{"formula": "BaCu", "sg": "Cmcm", "xc": "PBEsol", "λep": 0.331, "mean free path of electrons at room temperature [nm]": 6.450}
{"formula": "PtZnTiMg", "sg": "F-43m", "xc": "r2SCAN", "λep": 0.475, "mean free path of electrons at room temperature [nm]": 8.728}
{"formula": "CuIrLa", "sg": "Imma", "xc": "r2SCAN", "λep": 0.423, "mean free path of electrons at room temperature [nm]": 4.706}
{"formula": "NbRh7", "sg": "Fm-3m", "xc": "r2SCAN", "λep": 0.394, "mean free path of electrons at room temperature [nm]": 7.076}
{"formula": "MoWN", "sg": "C2/m", "xc": "r2SCAN", "λep": 0.649, "mean free path of electrons at room temperature [nm]": 3.385}
{"formula": "ZrTiB4", "sg": "Immm", "xc": "r2SCAN", "λep": 0.119, "mean free path of electrons at room temperature [nm]": 39.21}
{"formula": "GaZnZr", "sg": "F-43m", "case": "same cell size and shape as ZrCuGa", "xc": "r2SCAN", "λep": 1.081, "mean free path of electrons at room temperature [nm]": 2.094}
{"formula": "NbW4RuC6", "sg": "P-6m2", "xc": "r2SCAN", "remark": "doubtful", "λep": 0.540}